crystal & symmetry & method & lowest optical phonon at the zone centre (negative if imaginary) [cm⁻¹] & mean electronic relative permittivity \\
\hline
Li$_{4}$NCl & R-3m, no. 166 & PBEsol & 138.2 & 4.109 \\